First-principles data

r²SCAN on r²SCAN+rVV10 geometries predicts that an O atom (bonded to C, and to 2 W of the surface) of intact adsorbed RuCpEt(CO)2 on clean (110) surface of tungsten (surface coverage 0.88 nm⁻²) has a net Bader charge of the oxygen atom in the ground state of -1.16 e, a Bader charge of O with the core hole (hole charge included) of -0.77 e and a Bader electron gain ΔN of the adsorbate in response to core ionization (overestimates the transferred charge) of 0.80.
r²SCAN predicts that O_i migration in NbSi2 (niobium disilicide) in P6222 (highest TS for 2D diffusion in the (001) plane, O coordination: 2 Si + 2 Nb) has a QTAIM atomic charge q(O) of -1.59 e and a Bader atomic volume of oxygen of 9.4 Å3.
r²SCAN gives the complex formed by a sulfur dopant on an oxygen site and a strontium dopant on a hafnium site (SO–SrHf) in monoclinic hafnia (+2 charge state, on the oxygen site with 3 hafnium neighbors between 2.04 and 2.14 Å) an atoms-in-molecules (AIM) charge of one oxygen atom 1.6 Å from the defect's center of -1.28 e, an atoms-in-molecules (AIM) charge of one oxygen atom 1.7 Å from the defect's center of -1.26 e, an atoms-in-molecules (AIM) charge of one hafnium atom 2.6 Å from the defect's center of 2.57 e, a 3-atom average of the O net atomic charge (Bader) at 3.1 Å from the defect center of -1.33 e, an atoms-in-molecules (AIM) charge of one oxygen atom 3.2 Å from the defect's center of -1.34 e and an atoms-in-molecules (AIM) charge of one hafnium atom 3.3 Å from the defect's center of 2.58 e.
r²SCAN on r²SCAN+rVV10 geometries predicts that an O atom (in C12H10Co2O6; bonded to C, and to Al of the surface; O-C 1.19 Å, O-surface Al 2.02 Å) of reacted dicobalt hexacarbonyl tert-butylacetylene (rearranged) on bare AlN(10-10) (coverage 0.59 per nm²) (remark: other products may be lower; less sure, as electrons probably drifted into a level that the hole pulls down) has a Bader charge of O with the core hole (hole charge included) of -0.80 e and a Bader electron gain ΔN of the adsorbate in response to core ionization (overestimates the transferred charge) of 0.23.
r²SCAN gives the complex formed by an yttrium dopant on a lanthanum site and an oxygen self-interstitial (Y_La–O_i) in hexagonal lanthana in P-3m1 (charge +2, on the O site with 4 La at 2.37 to 2.45 Å, atom: O with 1 O at 1.48 Å and 5 La at 2.54 to 3.03 Å, bonded to the defect's own O) a net Bader charge on O in the ground state of -0.77 e and a change in O Bader charge relative to the perfect crystal of 0.67 e.
r²SCAN gives Mo on Ti's site in rutile TiO2 in P42/mnm (charge +2) a 3-atom average of the O net atomic charge (Bader) at 3.6 Å from the defect center of -1.16 e, an atoms-in-molecules (AIM) charge of one titanium atom 3.6 Å from the defect's center of 2.33 e and a 2-atom average of the O net atomic charge (Bader) at 4.6 Å from the defect center of -1.14 e.
r²SCAN predicts that the complex formed by a fluorine dopant on an oxygen site and an yttrium dopant on a germanium site (FO–YGe) in quartz-type germania (net charge 0 e) has an atoms-in-molecules (AIM) charge of one oxygen atom 4.3 Å from the defect's center of -1.26 e.
r²SCAN predicts that Al on Ga's site next to Ge on Ga's site in β-Ga2O3 in C2/m (charge +1, on the Ga site with 6 O at 1.94 to 2.07 Å and the Ga site with 4 O at 1.84 to 1.87 Å) has an atoms-in-molecules (AIM) charge of one oxygen atom 3.0 Å from the defect's center of -1.29 e, an atoms-in-molecules (AIM) charge of one oxygen atom 3.1 Å from the defect's center of -1.30 e, an atoms-in-molecules (AIM) charge of one oxygen atom 3.6 Å from the defect's center of -1.39 e, an atoms-in-molecules (AIM) charge of one gallium atom 4.0 Å from the defect's center of 2.00 e, an atoms-in-molecules (AIM) charge of one gallium atom 4.1 Å from the defect's center of 1.91 e and an atoms-in-molecules (AIM) charge of one gallium atom 4.3 Å from the defect's center of 2.00 e.
r²SCAN gives Si on In's site next to Ti on In's site in bixbyite In2O3 in Ia-3 (charge +2, on the In site with 6 O at 2.13 to 2.23 Å) an atoms-in-molecules (AIM) charge of one oxygen atom 4.2 Å from the defect's center of -1.26 e, an atoms-in-molecules (AIM) charge of one indium atom 4.2 Å from the defect's center of 1.92 e, an atoms-in-molecules (AIM) charge of one indium atom 4.5 Å from the defect's center of 1.94 e and an atoms-in-molecules (AIM) charge of one indium atom 5.1 Å from the defect's center of 1.94 e.
r²SCAN predicts that a scandium dopant on a magnesium site (ScMg) in MgO (magnesia) in Fm-3m (net charge +1 e) has a 6-atom average of the O net atomic charge (Bader) at 2.1 Å from the defect center of -1.60 e and a 10-atom average of the Mg net atomic charge (Bader) at 3.0 Å from the defect center of 1.67 e.
r²SCAN gives the complex formed by a chlorine dopant on an oxygen site and a strontium dopant on a zirconium site (ClO–SrZr) in monoclinic zirconium dioxide (-1 charge state, on the oxygen site with 3 zirconium neighbors between 2.05 and 2.16 Å) a 4-atom average of the O net atomic charge (Bader) at 3.5 Å from the defect center of -1.35 e, an O QTAIM charge (single atom, 3.9 Å from the defect centre, lower-valued of 2 site types there) of -1.36 e, a partial charge q from Bader analysis of one O atom 3.9 Å away from the defect center, the higher in signed value of 2 types there of -1.30 e, an atoms-in-molecules (AIM) charge of one zirconium atom 4.1 Å from the defect's center of 2.63 e, an atoms-in-molecules (AIM) charge of one zirconium atom 4.2 Å from the defect's center of 2.65 e and an atoms-in-molecules (AIM) charge of one oxygen atom 5.3 Å from the defect's center of -1.30 e.
r²SCAN predicts that O_i migration in ZrSi2 (zirconium disilicide) in Cmcm (highest TS for 2D diffusion in the (010) plane, O coordination: 2 Si + 1 Zr) has a QTAIM atomic charge q(O) of -1.60 e and a Bader atomic volume of oxygen of 11.1 Å3.
PBEsol predicts that a single O atom inserted into amorphous VN (begun with parallel moments, in one cell, at the highest saddle of the easiest endless path, with nearby atoms V 1.85, V 1.94, V 1.98, V 2.13, V 2.17 Å away) (remark: a learned potential made the glass) has an atoms-in-molecules (AIM) net charge on the O atom of -1.14 e, an approximate partial molar volume of oxygen (per atom) of 8.4 Å3, a shift in the cell's net magnetic moment on O addition of 0.02 μB and a max. displacement u_max of the host atoms (reached by N) of 0.41 Å.
r²SCAN on r²SCAN+rVV10 geometries gives an O atom (bonded to 2 H, and to Cu of the surface) of intact adsorbed H2O on clean (100) surface of copper (surface coverage 0.99 nm⁻²) a net Bader charge of the oxygen atom in the ground state of -1.26 e, a Bader charge of O with the core hole (hole charge included) of -1.27 e and a Bader electron gain ΔN of the adsorbate in response to core ionization (overestimates the transferred charge) of 0.57.
r²SCAN on r²SCAN+rVV10 geometries predicts that a surface O atom (bonded to Ir, and to W of the adsorbate; 0.8 Å above the adsorbate-free surface's top heavy atom) beside intact adsorbed WOCl4 on p(2×2)-O/Ir(111) (0.25 ML, fcc hollow) (surface coverage 0.98 nm⁻²) (remark: partly dissociated, with a bond stretched by over 18%; at best metastable, as a reacted form is lower; a bond of the surface opens) has a net Bader charge of the oxygen atom in the ground state of -0.95 e and a Bader charge of O with the core hole (hole charge included) of -0.66 e.
r²SCAN on r²SCAN+rVV10 geometries predicts that a surface O atom (bonded to Zn, and to Si of the adsorbate; 0.6 Å above the adsorbate-free surface's top heavy atom) beside the adsorbed product of the step SiCl3* → SiCl2* + Cl* (earlier: Si2Cl6 dissociates at its bond to SiCl3; SiCl3 = trichlorosilyl) on clean (10-10) surface of wurtzite ZnO (surface coverage 0.75 nm⁻²) (remark: the product may have lower forms) has a net Bader charge of the oxygen atom in the ground state of -1.46 e and a Bader charge of O with the core hole (hole charge included) of -0.86 e.
r²SCAN predicts that the complex formed by an yttrium dopant on a tin site and an yttrium dopant on a tin site (YSn–YSn) in α-stannous oxide in P4/nmm (charge 0, atom: O with 2 Y at 2.10 to 2.17 Å, 1 Sn at 2.31 Å and 1 O at 2.70 Å, part of the defect) has a net Bader charge on O in the ground state of -1.42 e and a change in O Bader charge relative to the perfect crystal of -0.10 e.
r²SCAN gives the complex formed by an aluminum dopant on a titanium site and a fluorine dopant on an oxygen site (AlTi–FO) in tetragonal STO in I4/mcm (0 charge state, O site with O–Ti 1.96 Å ×2 and O–Sr 2.76 Å ×4) a 4-atom average of the O net atomic charge (Bader) at 2.1 Å from the defect center of -1.42 e, an atoms-in-molecules (AIM) charge of one oxygen atom 2.8 Å from the defect's center of -1.43 e, a 4-atom average of the Sr net atomic charge (Bader) at 3.0 Å from the defect center of 1.63 e, an atoms-in-molecules (AIM) charge of one titanium atom 3.2 Å from the defect's center of 2.26 e, a 3-atom average of the O net atomic charge (Bader) at 3.5 Å from the defect center of -1.31 e and an atoms-in-molecules (AIM) charge of one oxygen atom 3.6 Å from the defect's center of -1.31 e.
r²SCAN gives the complex formed by a lanthanum dopant on a hafnium site and a magnesium dopant on a hafnium site (LaHf–MgHf) in ordered Hf0.5Zr0.5O2 in Pc (polar orthorhombic phase, Hf and Zr in alternate (001) planes, charge -1, atom: O with 1 O at 1.51 Å, 1 Mg at 2.00 Å, 1 Zr at 2.23 Å and 1 La at 2.94 Å, 2.0 Å from the defect) a net Bader charge on O in the ground state of -0.76 e and a change in O Bader charge relative to the perfect crystal of 0.56 e.
r²SCAN on r²SCAN+rVV10 geometries gives an O atom (bonded to H and C) of intact adsorbed HCOOH on clean GaAs(110) surface (surface coverage 0.74 nm⁻²) (remark: less sure, as electrons probably drifted into a level that the hole pulls down) a Bader charge of O with the core hole (hole charge included) of -0.79 e and a Bader electron gain ΔN of the adsorbate in response to core ionization (overestimates the transferred charge) of 0.43.
r²SCAN gives the complex formed by a phosphorus dopant on a silicon site and a silicon vacancy (PSi–VSi) in zircon-type ZrSiO4 (net charge -3 e) an atoms-in-molecules (AIM) charge of one oxygen atom 4.3 Å from the defect's center of -1.49 e.
r²SCAN on r²SCAN+rVV10 geometries predicts that an O atom (in ClMoO2; bonded to Mo) of reacted MoO2Cl2 (split into ClMoO2 (on O and Y) and Cl (on Y)) on fluorinated bixbyite-type Y2O3(111) with 3.1 F atoms/nm² in bridge sites (surface coverage 0.52 nm⁻²) (remark: other products may be lower) has a net Bader charge of the oxygen atom in the ground state of -0.80 e.
r²SCAN on r²SCAN+rVV10 geometries predicts that a surface O atom (bonded to 2 Ta, and to Hf of the adsorbate; 1.9 Å below the adsorbate-free surface's top heavy atom; one of 2 alike) beside the adsorbed product of the step O-Hf(C5H5)(NMe2)2* + H2O → O-Hf(C5H5)(NMe2)(OH)* + HNMe2 (earlier: HfCp(NMe2)3 binds at O-H and loses NMe2 as HNMe2) on OH-terminated amorphous Ta2O5 (4.7 OH nm⁻²) (surface coverage 0.79 nm⁻²) (remark: one small patch, and a learned potential made the glass; the surface is metastable, as it has a lower form; the product may have lower forms) has a net Bader charge of the oxygen atom in the ground state of -1.27 e, a Bader charge of O with the core hole (hole charge included) of -0.79 e and a peak-to-peak variation of the initial-state oxygen 1s shift among like atoms of 0.28 eV.
r²SCAN on r²SCAN+rVV10 geometries gives an O atom (in C12H14O3Y; bonded to 2 O) of the adsorbed product of the step O-Y(MeCp)2* + O3 → O-Y(MeCp)(MeCpO3)* (earlier: Y(MeCp)3 binds at O-H and loses MeCp as MeCpH) on (101)-oriented α-cristobalite SiO2 with a single-silanol surface concentration of 4.9 × 10¹⁴ cm⁻² (surface coverage 0.61 nm⁻²) (remark: the product may have lower forms; less sure, as electrons probably drifted into a level that the hole pulls down) a Bader charge of O with the core hole (hole charge included) of 0.01 e and a Bader electron gain ΔN of the adsorbate in response to core ionization (overestimates the transferred charge) of 0.07.